DFT results

La5CS4, (110) surface slab, ~13 Å thick ({210} of the parent cubic lattice) by hybrid DFT (HSE06) => density of states within about 0.2 eV of the Fermi energy 0.334 states/eV per atom
CdO (I4/mcm), (100) surface, 7.6 Å film by N12-SX => calculated energy band gap 1.31 eV; vs lab value: bulk CdO (Fm-3m): optical gap = 2.5 eV